Crystal; Space group; Functional; Result
Ag2ZnF4; Pbam; HSE06 hybrid DFT; "calculated smallest valence-to-conduction band separation at the same k-point 2.81 eV; calculated E_gap with SO coupling 2.56 eV"
CuMgCl3; P21/m; HSE06 hybrid DFT; "calculated smallest valence-to-conduction band separation at the same k-point 3.81 eV; calculated E_gap with SO coupling 3.79 eV"
CuNiS4; C2/c; HSE06 hybrid DFT; calculated smallest valence-to-conduction band separation at the same k-point 0.52 eV
GaGeSbSe; P3m1; r²SCAN+rVV10; "calculated smallest valence-to-conduction band separation at the same k-point 0.55 eV; calculated E_gap with SO coupling 0.42 eV"